Sr2Ti6O13 (space group C2/m) / r2SCAN+U / % change in a per 1% change in cell volume 0.59 / percent change in lattice parameter b per 1% change in volume 0.15 / linear strain along c (%) per 1% increase in volume 0.29
α-Zn3(PO4)2 (space group C2/c) / DFT-r2SCAN / u<sub>rms</sub>(Zn) along a at 298 K 0.104 Å / RMS atomic displacement (Zn, b axis, 298 K) 0.099 Å / 298 K rms displacement ⟨u_c²⟩^(1/2) of zinc atoms 0.116 Å / u<sub>rms</sub>(P) along a at 298 K 0.085 Å / RMS atomic displacement (P, b axis, 298 K) 0.084 Å / 298 K rms displacement ⟨u_c²⟩^(1/2) of phosphorus atoms 0.098 Å
rhombohedral YNiAl<sub>4</sub>Ge<sub>2</sub> (space group R-3m, No. 166) / DFT-r2SCAN / plasma frequency 3.5 eV / RMS Fermi speed 0.75 ×10⁶ m/s / ħω_ln 25 meV / coupling-weighted RMS phonon energy 30 meV / Eliashberg function moment 2∫ω α²F(ω) dω 160 meV² / median phonon energy weighted by α²F(ω)/ω 29 meV
tetragonal MnGaAlSe<sub>4</sub> (space group I-4, No. 82) / r2SCAN+rVV10 / energy above the hull (EAH) 0.0 meV per atom / cohesive energy 3.89 eV per atom / ρ 4.50 g/cm³
monoclinic La<sub>2</sub>Br<sub>5</sub> (space group P2<sub>1</sub>/m, No. 11), calculated at 300 K / r2SCAN+rVV10 / κ-weighted median phonon group velocity for transport along the most conductive direction 1.3 km s⁻¹ / median lifetime of heat-carrying phonons along the direction of highest thermal conductivity 9.9 ps
monoclinic Sr<sub>2</sub>PtHfO<sub>6</sub> (space group C2/m, No. 12) / DFT-r2SCAN / calculated minimum vertical band gap in the presence of SOC 2.16 eV
hexagonal ScCuGe (space group P-62m, No. 189) / DFT-r2SCAN / vibrational free energy at 50 K 33 meV per atom / vibrational free energy at 100 K 30 meV per atom / vibrational free energy at 200 K 13 meV per atom / vibrational free energy at 298 K -14 meV per atom / vibrational free energy at 600 K -141 meV per atom / vibrational free energy at 1000 K -368 meV per atom
orthorhombic Cd<sub>4</sub>SeS<sub>3</sub> (space group Pmn2<sub>1</sub>, No. 31) / r2SCAN and r2SCAN+rVV10 (remark: signs depend on the cell's orientation) / 33 component of the linear electro-optic tensor r 3.19 pm/V / 23 component of the linear electro-optic tensor r -1.65 pm/V / 13 component of the linear electro-optic tensor r -1.64 pm/V / 51 component of the linear electro-optic tensor r -1.57 pm/V / 42 component of the linear electro-optic tensor r -1.56 pm/V
Ca2Mg2CuP3 (space group P63/mmc), holes / HSE06 + SOC / Seebeck coefficient S at T = 900 K and doping concentration 1e+18 cm⁻³ 597 μV/K / Seebeck coefficient S at T = 900 K and doping concentration 1e+19 cm⁻³ 409 μV/K / Seebeck coefficient S at T = 900 K and doping concentration 1e+20 cm⁻³ 212 μV/K / Seebeck coefficient S at T = 900 K and doping concentration 1e+21 cm⁻³ 43 μV/K
La3NiAlS7 (space group P63), at 300 K / DFT-r2SCAN / cubic anharmonicity of the forces at classical thermal amplitudes as a percentage of the harmonic term 18 / percentage of the inverse lifetime of heat-carrying phonons due to four-phonon collisions 4 / off-diagonal contribution to lattice thermal conductivity in percent 11
Dy2O2(SO4) (space group C2/c), electrons / r2SCAN + SOC / Seebeck coefficient S at T = 300 K and doping concentration 1e+18 cm⁻³ -518 μV/K / Seebeck coefficient S at T = 300 K and doping concentration 1e+19 cm⁻³ -322 μV/K / Seebeck coefficient S at T = 300 K and doping concentration 1e+20 cm⁻³ -145 μV/K / Seebeck coefficient S at T = 300 K and doping concentration 1e+21 cm⁻³ -35 μV/K
monoclinic BaVO<sub>2</sub>(PO<sub>4</sub>) (space group P2<sub>1</sub>/c, No. 14) / DFT-r2SCAN / energy above the hull (EAH) 0.0 meV per atom / cohesive energy 5.84 eV per atom / ρ 4.21 g/cm³
SmAuSn (space group P63mc) / DFT-r2SCAN / average self-force constant of Sm 108 N/m / average self-force constant of Au 79 N/m / average self-force constant of Sn 122 N/m
monoclinic Cs<sub>2</sub>K<sub>2</sub>RuO<sub>4</sub> (space group C2/m, No. 12), calculated at 300 K / DFT-r2SCAN / frequency at which the normalised accumulated lattice thermal conductivity reaches 50% 36 1/cm / frequency at which the normalised accumulated lattice thermal conductivity reaches 90% 144 1/cm
trigonal Ba<sub>2</sub>CaS<sub>3</sub> (space group P-3m1, No. 164), holes / r2SCAN + SOC / Seebeck coefficient S at T = 900 K and doping concentration 1e+18 cm⁻³ 757 μV/K / Seebeck coefficient S at T = 900 K and doping concentration 1e+19 cm⁻³ 559 μV/K / Seebeck coefficient S at T = 900 K and doping concentration 1e+20 cm⁻³ 364 μV/K / Seebeck coefficient S at T = 900 K and doping concentration 1e+21 cm⁻³ 188 μV/K
cubic plutonium dioxide (space group Fm-3m, No. 225) / DFT-r2SCAN / total magnetic moment per atom 0.00 μB per atom